Computed values

HSEsol predicts that NaSc2InSe4 (C2/m, no. 12) has a total magnetic moment per atom of 0.00 Bohr magnetons per atom. DFT-r2SCAN gives Ca2Ni2Zn15 (R-3m, no. 166) a total magnetic moment per atom of 0.00 Bohr magnetons per atom. DFT-r2SCAN predicts that Y2MgGe2 (Immm, no. 71) (remark: the magnetic order is undecided) has a total magnetic moment per atom of 0.17 Bohr magnetons per atom. DFT-r2SCAN predicts that YPt4Al (P6_3mc, no. 186) has a total magnetic moment per atom of 0.00 Bohr magnetons per atom.